Calculated properties

Sb segregated at the Σ5 (310)[001] symmetric tilt grain boundary in bcc Mo, 1 solute atom per 0.78 nm² by DFT-r2SCAN (remark: this method missed its lab check) → segregation energy from a substitutional site in bulk Mo (negative if bound) (most stable site) -0.81 eV